Calculated properties

Within ωB97M-V//r2SCAN+rVV10, the reaction O-SiH3* + H2O2 → O-SiH2(OOH)* + H2 (co-reactant's ligand exchange; following O-H* + SiH3(NiPr2) → O-SiH3* + HNiPr2; the grafted Si is bonded to one O of the surface) on α-cristobalite SiO2(101) with 4.9 single Si-OH groups per nm² (1.63 nm² cell) (remark: not checked against measurements) is found to have an E_ads of the unreacted molecule (negative = bound) of -0.65 eV, a reaction energy from separated reactants to separated products of -0.95 eV, a reaction energy for the lowest-energy site found, between separated reactants and separated products of -1.21 eV, an energy of the adsorbed products relative to the separated reactants, before desorption of -1.05 eV and a desorption energy of the gas-phase product of 0.10 eV.
The etch step F2(g) → F (on a further Si) + F (on the site's own Si and its neighbour Si), with the surface's Si-Si parted (the first reaction of F2 near the Si-O back bond of (*O)(*Si)(*SiF)SiF; O inserted in one of its back bonds) on Si(100)-(2×1):F with one F on each dimer atom (1.18 nm² cell) was studied in RPBE//r2SCAN+rVV10 (remark: not checked against measurements), where its adsorption energy E_ads prior to reaction, with negative values for exothermic adsorption equals 0.14 eV and its reaction energy with the separated reactants as the zero of energy equals -5.76 eV.
The reaction BH3(g) → BH2* + H* (dissociative adsorption; BH2 goes to the Ge atom and H to the Si atom) at two bonded surface atoms (bare Si and bare Ge) on H-covered Si(110) surface, apart from the reacting sites (1.25 nm² cell) was studied in rev-vdW-DF2//r2SCAN+rVV10 (remark: not checked against measurements), where its E_ads of the unreacted molecule (negative = bound) equals -1.38 eV and its reaction energy with the separated reactants as the zero of energy, to the product equals -1.61 eV.